vdW-DF-cx run on hcp Zn [P6_3/mmc, no. 194] finished: calculated band gap = 0.00 eV [measured: band gap 0 eV (a metal, no gap)]
SevenNet-l3i5 (machine-learned potential) run on Pb2ZrNbO6 [P4/mmm, no. 123], uniaxially strained by -1.5% along [110] finished: volume = 14.4 Å³/atom
PBEsol run on LiCaMg2 [P4/mmm, no. 123], (001) in-plane biaxial strain of +1.2% finished: calculated band gap = 0.00 eV
optB88-vdW run on Cu2H2OS [Pm], -1.6% biaxial strain in the (001) plane (remark: doubtful: it relaxed to a cell whose proportions differ from the given one's by over 8%) finished: energy relative to the unstrained cell = 0.937 meV/atom, mean in-plane stress, positive in tension = -0.646 GPa